Calculated properties

At the rev-vdW-DF2 level, Ru(Me-amd)2(CO)2 adsorbed on Ru(10-11) (Me-amd: N,N'-dimethylacetamidinate) (remark: some starts fell apart, so it may be short-lived) shows a shortest adsorbate-surface Ru-Ru bond length of 2.75 Å, a d<sub>min</sub>(N–Ru), adsorbate N to surface Ru of 2.06 Å, a d<sub>min</sub>(C–Ru), adsorbate C to surface Ru of 2.03 Å, a longest Ru-N bond length in the adsorbate of 2.17 Å, a longest C-N bond length in the adsorbate of 1.49 Å and a longest carbon-carbon bond length in the adsorbate of 1.53 Å.